DFT results

formula	symmetry	case	theory	N(E) within ~0.4 eV of EF [states/eV per atom]
A15 Nb3Ga	Pm-3n	neutral H interstitial defect (H_{i}), cell size N_atoms = 32	DFT (PBEsol)	1.159